Calculated properties

crystal	system	theory	remark	XPS chemical shift of Hf 4f7/2 from the substrate component [eV]	Hf 4f7/2 CLS in the initial-state approximation, relative to the substrate peak [eV]	final-state contribution to the Hf 4f7/2 core-level shift relative to the substrate peak [eV]
clean (1̄11) face of HfO₂ in the monoclinic phase	surface Hf atom (bonded to 5 O, and to C of the adsorbate; 1.0 Å below the adsorbate-free surface's top heavy atom) beside reacted CF2 (split into CF (on Hf and O) and F (on Hf)), coverage = 0.76/nm2	r²SCAN ΔSCF on r²SCAN+rVV10 geometries	its lab check passed, but had no case like this; other products may be lower; less sure for a transition metal in a compound	-0.06	-0.17	0.11